Ru₄TiHfGe₂ (R-3m, No. 166) by r2SCAN meta-GGA -> formation energy -0.72 eV per atom
Sr₅Li₁₀Ge₄SiO₂₀ (P1, No. 1) by r2SCAN meta-GGA -> formation energy -2.52 eV per atom
Sn₈CuSrBa₆O₂₄ (Cm, No. 8) by r2SCANh -> formation energy -2.30 eV per atom
Ga₅Bi₃O₁₂ (C2/c, No. 15) by r2SCAN+rVV10 -> formation energy -1.73 eV per atom
Zn₁₆Mg₁₀CuLiTe₂₇ (R3m, No. 160) by r2SCAN meta-GGA -> formation energy -0.71 eV per atom
Ru₄CsSi₂As₂ (P4/mmm, No. 123) by r2SCAN meta-GGA -> formation energy -0.44 eV per atom
AlNbRu₂ (Fm-3m, No. 225) by r2SCAN meta-GGA -> formation energy -0.75 eV per atom
CeCoGa (C2/m) by DFT (PBEsol) -> formation energy -0.57 eV per atom
GaZn₄Ir₈Si₃ (I4/mmm, No. 139) by r2SCAN meta-GGA -> formation energy -0.46 eV per atom
In₃KCl₄ (R3m, No. 160) by r2SCAN+rVV10 -> formation energy -1.28 eV per atom
Zn₁₅Mg₁₆NaHTe₃₁ (Cm, No. 8) by HSEsol -> formation energy -0.75 eV per atom
Hf₃CTe (Cmcm, No. 63) by r2SCAN meta-GGA -> formation energy -0.76 eV per atom
YB3C3 (Pm-3n) by r2SCAN meta-GGA -> formation energy -0.10 eV per atom
Cu2Ti5O11 (P-1) by r2SCAN+U -> formation energy -2.78 eV per atom
Zr₄N₅ (P2₁/m, No. 11) by r2SCAN meta-GGA -> formation energy -1.81 eV per atom
Ti₂Sc₂LiN₅ (C2, No. 5) by HSE06 hybrid DFT -> formation energy -1.69 eV per atom
Cd₂O₂HF (R-3m, No. 166) by HSE06+D3 -> formation energy -1.35 eV per atom
orthorhombic LGSe by r2SCAN meta-GGA -> formation energy -1.06 eV per atom
Ga₄Zn₂Cu₆Hf (Immm, No. 71) by r2SCAN meta-GGA -> formation energy -0.22 eV per atom
PaMn2 (Fd-3m) by r2SCAN meta-GGA -> formation energy -0.02 eV per atom
MoLaSbO₆ (P2₁/m, No. 11) by r2SCAN meta-GGA -> formation energy -2.44 eV per atom
HfLu₄S₈ (C2/m, No. 12) by r2SCAN+D4 -> formation energy -2.18 eV per atom
Al₃Ga₂Cu₅O₁₀ (C2/m, No. 12) by r2SCAN meta-GGA -> formation energy -1.97 eV per atom
Au₈PdRh₆Ru₉ (P-62m, No. 189) by r2SCAN meta-GGA -> formation energy 0.04 eV per atom